First-principles data

compound  system  method  remark  initial-state Zn 1s binding-energy shift (relative to its element's mean in the defect-free film) [eV]  initial-state Zn 1s binding-energy shift (relative to the same atom without the defect) [eV]
a-Ga-Zn-O (cation ratio Ga:Zn = 1:5)  Zn atom (with a share of the trapped electrons; neighbours O at 2.03, 2.04 and 2.13 Å; nearest metal Zn at 2.61 Å; 2.01 Å from the defect) at an O vacancy holding one H (charge -1; as H on metal; the missing O was bonded to 4 Zn; nearest metals Zn at 1.9 Å, Zn at 2.0 Å, Zn at 2.1 Å, Zn at 2.2 Å and Zn at 3.4 Å)  r²SCAN  not checked against measurements; a learned potential made the glass; it may ionize in a larger cell; metals trap two of the electrons, and in HSE06 such forms are almost never as stable as charge +1; without the cell's charged background, about 0.2 eV higher per unit of positive charge; with the core hole its sign may differ  0.39  0.46
amorphous Ga-Zn oxide (Ga:Zn = 1:2)  Zn atom (bonded to 4 O; 3.18 Å from the defect) at interstitial H (charge +1; as a hydroxyl; nearest metals Zn at 2.3 Å, Zn at 2.5 Å, Ga at 2.6 Å, Zn at 2.8 Å and Ga at 2.9 Å)  r²SCAN  not checked against measurements; a learned potential made the glass; includes a lasting rearrangement of the glass; without the cell's charged background, about 0.2 eV higher per unit of positive charge; with the core hole its sign may differ  -0.15  -0.03
a-In-Zn-O (cation ratio In:Zn = 5:1)  Zn atom (bonded to 3 O; to 4 O without the defect; 1.59 Å from the defect) (the lower in shift of 2 such) at an O vacancy (charge 0; the missing O was bonded to 1 In and 2 Zn; nearest metals Zn at 1.6 Å, Zn at 1.6 Å, In at 1.8 Å, In at 3.1 Å and In at 3.6 Å)  r²SCAN  not checked against measurements; a learned potential made the glass; with the core hole its sign may differ  0.73  1.17
amorphous oxide with a metal composition of In:Ga:Zn = 1:4:1  Zn atom (bonded to 5 O; 3.76 Å from the defect) at an O vacancy holding one H (charge +1; as H on metal; the missing O was bonded to 1 In and 2 Ga; nearest metals Ga at 1.8 Å, Ga at 1.9 Å, In at 2.4 Å, Ga at 3.2 Å and Ga at 3.5 Å)  r²SCAN  not checked against measurements; a learned potential made the glass; without the cell's charged background, about 0.2 eV higher per unit of positive charge; with the core hole its sign may differ  -0.36  0.05
amorphous Ga-Zn oxide (Ga:Zn = 1:1)  Zn atom (with a share of the trapped electrons; neighbours O at 1.95 and 2.10 Å; nearest metal Zn at 2.48 Å; 1.43 Å from the defect) at an O vacancy (charge 0; the missing O was bonded to 1 Ga and 3 Zn; nearest metals Zn at 1.4 Å, Zn at 1.8 Å, Zn at 2.1 Å, Ga at 2.2 Å and Ga at 3.5 Å)  r²SCAN  not checked against measurements; a learned potential made the glass; with the core hole its sign may differ  0.99  0.83
a-Ga-Zn-O (cation ratio Ga:Zn = 2:1)  Zn atom (bonded to 4 O; 3.28 Å from the defect) at interstitial H (charge +1; as a hydroxyl; nearest metals Ga at 2.3 Å, Zn at 2.6 Å, Zn at 2.6 Å, Ga at 3.1 Å and Zn at 3.1 Å)  r²SCAN  not checked against measurements; a learned potential made the glass; without the cell's charged background, about 0.2 eV higher per unit of positive charge; with the core hole its sign may differ  0.17  -0.17
amorphous oxide with a metal composition of In:Ga:Zn = 1:3:6  Zn atom (bonded to 4 O; 3.80 Å from the defect) at an O vacancy holding one H (charge -1; as H on metal; the missing O was bonded to 1 In, 1 Ga and 2 Zn; nearest metals Zn at 1.5 Å, Ga at 1.7 Å, Zn at 2.0 Å, In at 2.6 Å and Ga at 3.5 Å)  r²SCAN  not checked against measurements; a learned potential made the glass; metals trap two of the electrons, and in HSE06 such forms are almost never as stable as charge +1; without the cell's charged background, about 0.2 eV higher per unit of positive charge; with the core hole its sign may differ  0.17  0.07
a-In-Zn-O (cation ratio In:Zn = 2:1)  Zn atom (bonded to 4 O; 2.32 Å from the defect) at interstitial H (charge -1; as H on metal; nearest metals Zn at 2.0 Å, In at 2.0 Å, Zn at 2.0 Å, Zn at 2.3 Å and Zn at 3.1 Å)  r²SCAN  not checked against measurements; a learned potential made the glass; it may ionize in a larger cell; usually not the lowest form at this charge; without the cell's charged background, about 0.2 eV higher per unit of positive charge; with the core hole its sign may differ  0.40  -0.01